Simulation summary

## Al2O3 film on the Al0.25Ga0.75N(0001) substrate, Al atom (bonded to 3 O at 1.75 to 1.83 Å and 1 Al at 2.54 Å; 1.5 Å from the defect's centre; 3.1 Å into the amorphous Al2O3 from the interface at the N face (000-1) of Al0.25Ga0.75N) at an O vacancy (charge 0; 2.9 Å into the amorphous Al2O3 from the interface at the N face (000-1) of Al0.25Ga0.75N) in a stack
PBEsol ΔSCF on HSE06 geometries results
remark: atoms' shifts narrowly missed their lab check; one small model of the interface; the glass has partly ordered; the frozen core made Al's shifts 12% off in test molecules; includes this model's interface dipole
ΔBE(Al 2p) vs. the interior average of defect-free Al0.25Ga0.75N: 0.22 eV
initial-state term of the Al 2p XPS chemical shift, measured from the mean peak position within the Al0.25Ga0.75N layer of the defect-free model: -0.03 eV
final-state contribution to the Al 2p binding-energy shift relative to the mean line inside defect-free Al0.25Ga0.75N: 0.25 eV

## β-Si3N4 (space group P63/m), Ta on Si's site, charge +1, atom: N with 2 Si at 1.75 Å and 1 Ta at 1.92 Å, 1.9 Å from the defect
PBEsol ΔSCF on r2SCAN geometries results
remark: such values missed their lab check
N 1s binding energy shift with respect to the corresponding site in the pristine bulk: 0.68 eV
ΔE_B(N 1s) relative to the perfect-crystal N site average: 0.78 eV

## amorphous Si4O5N2 with one added Cu atom, energetically preferred site of each cell, arithmetic mean over cells
HSE06 on r2SCAN geometries results
remark: not checked against measurements; a learned potential made the glass; a charge between them is left out, as it didn't stay on the guest
(+1/-1) transition level above the valence band: 3.26 eV

## dissociation of SiClN(C(CH3)(NCH(CH3)2))(CH(CH3)2)* into SiN(C(CH3)(NCH(CH3)2))(CH(CH3)2)* and Cl* on Ni/Si-terminated NiSi(111)
RPBE//rev-vdW-DF2 results
remark: not checked against measurements; the surface itself rearranges
reaction energy relative to isolated adsorbed species, without coadsorbate interactions: -1.18 eV

## gaseous MoCl5(SMe2), name: pentachloro(dimethyl sulfide)molybdenum
binary-encounter-Bethe (BEB) theory on Hartree-Fock orbitals with an ωB97M-V threshold results
remark: not checked against measurements; its ionization threshold is unsure; Hartree-Fock's electronic state may differ from DFT's
total electron-impact ionization cross section at 10 eV: 0.205 Å²
total electron-impact ionization cross section at 12 eV: 0.694 Å²
total electron-impact ionization cross section at 15 eV: 3.43 Å²
total electron-impact ionization cross section at 20 eV: 10.0 Å²
total electron-impact ionization cross section at 30 eV: 19.2 Å²
total electron-impact ionization cross section at 50 eV: 26.6 Å²

## BN (space group F-43m, #216), slip by 1/2[1-10] on (111), cut through the narrowly spaced double layer, i.e. the glide set
LDA on r2SCAN geometries results
remark: not checked against measurements; the true top may lie between two points
γ_usf, relaxed parallel as well as perpendicular to the slip plane: 3774 mJ/m²

## Pca2₁ ZrO2 with Y on 12.5% and Nb on 12.5% of the cation sites, no applied stress, one quasirandom Zr24Y4Nb4O64 supercell, single-domain homogeneous reversal, Pbcm-mediated, O crossing from one side of the cation planes to the other
r2SCAN+rVV10 results
anion switching displacement relative to the cations (mean): 0.710 angstrom
average dynamical charge per anion along the switching path: -2.01 e

## reaction Mo((CH3)3CN)2(NH2)* → Mo((CH3)3CNH)((CH3)3CN)(NH)* on Mo/N-terminated β-Mo2N(001)
rev-vdW-DF2 results
remark: this method missed its lab check; the program warned about an electronic state
E_a from the adsorbed reactant: 1.37 eV

## Au + Tl system (two neutral atoms in free space), most stable electronic state found, E = 0 for the dissociated atoms
scalar-relativistic LDA results
remark: not checked against measurements; lacks spin-orbit coupling, which matters here
interaction energy at a separation of 2 Å: 0.723 eV
interaction energy at a separation of 2.2 Å: -2.424 eV
interaction energy at a separation of 2.4 Å: -3.540 eV

## NbP (space group I4_1md, #109), free-standing 0.66 nm diameter [110] nanowire, periodic Nb5P5 cell of 10 atoms, current parallel to the wire, at 300 K
RPBE on rescaled r2SCAN geometries results
remark: not checked against measurements; partly reconstructed from the ideal cut
ballistic conductance at E − E_F = -0.2 eV: 3.98 G₀
ballistic conductance at E − E_F = -0.1 eV: 3.95 G₀
ballistic conductance at E − E_F = +0.1 eV: 3.20 G₀
ballistic conductance at E − E_F = +0.2 eV: 1.66 G₀

## polar orthorhombic (Pca21) Hf0.5Zr0.5O2 with Ce on 12.5% of the cation sites, (001) film at +2% biaxial strain, one quasi-random Hf14Zr14Ce4O64 cell, single domain, axis 1 the long one and 3 along the polarization as counted from fluorite
r²SCAN results
remark: not checked against measurements
piezoelectric stress coefficient e33: -2.32 C/m2
piezoelectric stress coefficient e31: -3.63 C/m2
piezoelectric stress coefficient e32: -2.12 C/m2
piezoelectric stress coefficient e15: -0.62 C/m2
piezoelectric stress coefficient e24: 0.40 C/m2

## amorphous In-Ga-Zn oxide (In:Ga:Zn = 1:3:2), Ga atom (bonded to 4 O; 3.38 Å from the defect) at interstitial H (charge +1; as a hydroxyl; nearest metals Ga at 2.3 Å, Zn at 2.4 Å, Ga at 3.3 Å, Zn at 3.3 Å and Zn at 3.4 Å)
HSE06 on r2SCAN geometries results
remark: such values missed their lab check; a learned potential made the glass
⁷¹Ga QCC (C_Q): 7.6 MHz

## unsupported 8-cation-layer HfO2 (011) slab cleaved from the monoclinic P21/c phase, 2×1 surface cell, no adsorbates
r2SCAN+rVV10 results
remark: not checked against measurements
separation of cation layers 1 and 2 (layer 1 outermost, mean of the two faces): 1.253 angstrom
separation of cation layers 2 and 3 (layer 1 outermost, mean of the two faces): 2.274 angstrom
separation of cation layers 3 and 4 (layer 1 outermost, mean of the two faces): 1.473 angstrom
separation of cation layers 4 and 5 (layer 1 outermost, mean of the two faces): 2.178 angstrom

## (100) face of ZnCl2 in the δ phase, reaction Zn(NMe3)* + NMe3(g) → Zn(NMe3)2* at a top Zn atom (originally bonded to 4 Cl), 1.82 nm² surface cell
rev-vdW-DF2//r2SCAN+rVV10 results
remark: not checked against measurements; a state may be metastable; includes a rearrangement of the surface
reaction energy for uptake of the ligand: -0.20 eV

## N in place of O at the 180° domain wall on (100) in polar orthorhombic (Pca21) HfO2, with the tetragonal pattern reversed and the polar layers in register, charge -1, defect at (0.25, 0.25, 0.25) of the non-polar parent's cell, 4-fold O site, one defect per 51 Å² of wall
r2SCAN+rVV10 results
remark: not checked against measurements; uncorrected for its images' field, which can attract the wall
defect-to-DW binding energy (positive means attraction): -0.007 eV
energy difference between the two domains (absolute value): 0.001 eV

## dissociation of gaseous NiCl2(PH3) into NiCl2 and PH3
ωB97M-V//ωB97X-D3(BJ) results
remark: not checked against measurements
bond dissociation energy (BDE) at 0 K: 0.76 eV

## SrNi2As2 (space group I4/mmm, #139), r²SCAN geometry
r2SCAN + Boltzmann transport with a constant mean free path results
remark: this method missed its lab check; the bands' parts of the mean Hall coefficient nearly cancel, so unequal scattering could change even its sign; so anisotropic that a polycrystal's value can lie far from the mean
ordinary low-field Hall coefficient R_H for B ∥ a at 295 K (negative for electrons): 0.220 ×10⁻¹⁰ m³/C
low-field ordinary Hall coefficient R_H at 295 K for B ∥ c: -0.221 ×10⁻¹⁰ m³/C
295 K ordinary Hall coeff. (low field, avg. over directions, − for electrons, + for holes): 0.073 ×10⁻¹⁰ m³/C

## Si0.5Ge0.5(100) 2×1 with a single F bonded to each dimer atom, etch step (*Si)2(*SiF)GeF + H(g) → (*Si)(*SiF)GeHF + *Si• (H• breaking the Ge-Si back bond, from the Ge side), Ge site with initial d(Ge–F) = 1.74 Å and d(Ge–Si) = 2.40, 2.41, 2.46 Å, 1.22 nm² supercell
r2SCAN+rVV10 results
remark: not checked against measurements; one random arrangement of the alloy; other bonds change too
E(product) − E(separated reactants): -1.51 eV

## amorphous-phase InGaZnO4, Zn atom (neighbours O at 1.96, 1.97, 1.97 and 2.08 Å; H at 1.73 Å; nearest metal Zn at 2.79 Å; 1.73 Å from the defect) at interstitial H (charge 0; as H on metal; nearest metals Zn at 1.7 Å, Zn at 1.8 Å, In at 2.4 Å, Zn at 2.5 Å and In at 3.2 Å)
HSE06 on r2SCAN geometries results
remark: a learned potential made the glass; the isotropic part lacks core polarization; this form is never the stable one in HSE06
⁶⁷Zn isotropic hf coupling: -42.8 MHz
smallest-magnitude principal value of the ⁶⁷Zn hyperfine tensor: -30.2 MHz
⁶⁷Zn hyperfine principal value (intermediate in magnitude): -42.2 MHz
largest-magnitude ⁶⁷Zn A-tensor principal component: -56.2 MHz

## amorphous InGaZnO_x (In/Ga/Zn molar ratio 5/1/6), In atom (bonded to 5 O; 3.97 Å from the defect) at an O vacancy holding two H (charge +2; as one H on metal and a hydroxyl; the missing O was bonded to 3 In; nearest metals In at 2.0 Å, In at 2.3 Å, In at 2.6 Å, In at 2.9 Å and In at 3.3 Å)
r²SCAN results
remark: not checked against measurements; a learned potential made the glass; without the cell's charged background, about 0.2 eV higher per unit of positive charge; with the core hole its sign may differ
initial-state In 1s core-level binding energy shift relative to the In average in the defect-free film: 0.14 eV
change in the atom's initial-state In 1s binding energy on introducing the defect: 0.09 eV

## Si42C10O64 model of amorphous silicon oxycarbide containing 9 at.% carbon and no hydrogen, reaction Si-C + HF → Si-F + H-C of one molecule with one Si-C bond, at one 1.97 Å bond picked for a low transition state, with the attacked Si bonded to 2 O and 2 C, and the leaving C to 4 Si at angles of 84°, 104° and 129° to the bond, in the product
r2SCAN+rVV10 results
remark: the glass is a bond-switching model
interatomic distance from the attacked Si center to the leaving-group C: 3.16 angstrom
interatomic distance from the attacked Si center to the F of the reacting molecule: 1.63 angstrom
r(F_mol···H_transferred): 1.63 angstrom
C(leaving)–H(transferred) distance: 1.09 angstrom

## the aqueous cleavage of the Si-C bond of Si(OH)3-CH3 (a cluster model of a low-k organosilicate) by water, 3 further explicit waters, in pure water, an alternative to the lowest path found, direct path with no adduct
LC-ωPBE-D3(BJ)/SMD//B3LYP-D4 results
remark: this method missed its lab check
maximum Gibbs energy rise from the reactants or any minimum to a later transition state at 25 °C: 208.8 kJ mol⁻¹

## near-interface O vacancy in a-Al2O3/β-Ga2O3(-201), 0.8 Å into the β-Ga2O3 from interface 2, at a site bonded to 3 Ga
HSE06 results
remark: one site in one model; a metastable level; includes a wider rearrangement of the stack; this method missed its lab check
(+2/+1) charge transition level above the VBM of β-Ga2O3: 3.68 eV
transition level below conduction band of β-Ga2O3 (+2/+1): 0.52 eV
thermodynamic charge-state transition energy (+2/+1) measured from the valence band top of amorphous Al2O3: 2.97 eV
E_C − E_t (+2/+1, a-Al2O3): 2.47 eV

## wurtzite-structure AlN containing 8.33 at.% zinc and 8.33 at.% titanium relative to total cations, (0001) thin film under -2% biaxial strain, one quasirandom Al40Zn4Ti4N48 supercell
LDA results
remark: the same calculation in r2SCAN+rVV10 missed its lab check
ε_∞,⊥: 5.01
ε_zz^∞ (z ∥ c): 5.51

## gas-phase reaction HfCl3(NiPr2) → HfCl3 + NiPr2
a collision-limit estimate on PBE0-D3(BJ) results
remark: not checked against measurements
log₁₀ of the upper-bound high-pressure-limit rate coefficient in s⁻¹ at 200 °C: -23.6
log₁₀ of the upper-bound high-pressure-limit rate coefficient in s⁻¹ at 300 °C: -16.0
log₁₀ of the upper-bound high-pressure-limit rate coefficient in s⁻¹ at 400 °C: -10.7

## aqueous-phase cathodic half-reaction [Ce(OH)3(H2O)4]⁺ + H⁺ + e⁻ → [Ce(OH)2(H2O)5]⁺
ωB97M-V/C-PCM//B3LYP-D4 with no outer waters results
remark: the same calculation in ωB97M-V/SMD missed its lab check
standard redox potential (vs. SHE): 1.16 V

## aqueous cleavage of the Si-N bond of Si(NHSiH3)2F-NHSiH3 (a cluster model of silicon nitride) by HO2⁻ (keeping its O-O bond), extra explicit waters: 3, etchant: 1 M, mechanism: associative
LC-ωPBE-D3(BJ)/SMD//B3LYP-D4 results
remark: this method missed its lab check; the change with temperature is unreliable; ωB97M-V's Si-N barriers are far below those from measured etch rates
log10 of the Eyring rate constant per bond (s⁻¹) at 80 °C and 1 M etchant: 5.8

## β-Ga2O3 (space group C2/m, #12), Al at an interstitial site, chemical potentials referenced to the elemental phases
rev-vdW-DF2 with HSE06 band edges results
remark: a lower state may be missing; an unsure finite-size correction; not checked against measurements
midgap formation energy: -3.01 eV
defect charge state q (E_F at midgap): 3 e

## tetragonal (P42/nmc) HfO2 with V on 3.12% of the cation sites and N on 1.56% of the anion sites, stress-free, one quasi-random Hf31VO63N cell
r2SCAN+rVV10 results
remark: the tetragonal cell is distorted, and is tetragonal only on average
effective coordination number of vanadium: 3.9
mean bond length around V: 1.771 angstrom
effective coordination number of hafnium: 6.6
mean bond length around Hf: 2.129 angstrom
effective coordination number of oxygen: 3.2
mean bond length around O: 2.118 angstrom

## NiAl (space group Pm-3m, #221), O-O pair (O off-centre on a vacant Ni site), CsCl-type host, 108 lattice sites per supercell, O atoms separated by 2.52 Å and their sites by 4.05 Å, 2 host atoms adjacent to both, each O surrounded by 4 Al and 1 Ni
r²SCAN results
change in total relaxation volume on association of the two defects: 0.8 Å3
largest displacement among the host lattice atoms: 0.33 angstrom
QTAIM atomic charge q(O): -1.68 e
shortest O-Al interatomic distance: 1.90 angstrom
offset Δr(O) from the lattice site: 1.23 angstrom

## Cu (space group Fm-3m, #225), cleavage through a sheet of Fe on Cu sites in the (111) plane, 1 Fe per 4 primitive in-plane unit cells (planar density 4.52 × 10¹⁴ cm⁻²), electrically neutral cell, fracture plane between layers initially 2.06 Å apart
RPBE on rescaled r2SCAN geometries results
remark: not checked against measurements
change in the work of rigid separation from the pure host value, per iron atom: 0.17 eV
peak cohesive stress in unrelaxed cleavage, approximated by the stress at r2SCAN's peak-stress opening: 18.0 GPa
peak traction change Δσ_max/σ_max,0 relative to the pure crystal (estimated at the r²SCAN peak opening): 4.1 %

## gaseous MoO2H, name: hydridodioxomolybdenum
binary-encounter-Bethe (BEB) theory on Hartree-Fock orbitals with an ωB97M-V threshold results
remark: not checked against measurements; Hartree-Fock's electronic state may differ from DFT's
electron-impact ionisation rate coefficient for Maxwellian electrons at kT = 2 eV: 1.1e-16 m³/s
electron-impact ionisation rate coefficient for Maxwellian electrons at kT = 3 eV: 1e-15 m³/s
electron-impact ionisation rate coefficient for Maxwellian electrons at kT = 5 eV: 7.5e-15 m³/s
electron-impact ionisation rate coefficient for Maxwellian electrons at kT = 10 eV: 4.3e-14 m³/s